Computed values

Within PBEsol on HSE06 geometries, interstitial H (charge +1; 2.3 Å into the 4H-SiC from the interface at the C face (000-1) of 4H-SiC; nearest its centre are H at 0.0 Å, C at 1.1 Å and Si at 2.0 Å) in a stack of N-incorporated SiO2 on the polar surfaces of 4H-SiC (remark: atoms' shifts narrowly missed their lab check; one small model of the interface) is found to have an initial-state C 1s binding energy shift due to the defect, for a single atom 1.1 Å from the defect centre of 0.13 eV, an initial-state Si 2p binding energy shift due to the defect, for a single atom 2.0 Å from the defect centre of 1.52 eV, an average initial-state Si 2p BE shift due to the defect for 3 atoms 2.4 Å from its center of 0.12 eV, an initial-state N 1s binding energy shift due to the defect, for a single atom 2.5 Å from the defect centre of 0.86 eV, an initial-state ΔBE(C 1s) due to the defect (single atom, lower ΔBE of 2 site types 2.5 Å from defect center) of 0.61 eV and an initial-state C 1s BE shift due to the defect for the atom with the higher of 2 distinct values 2.5 Å from its center of 0.67 eV.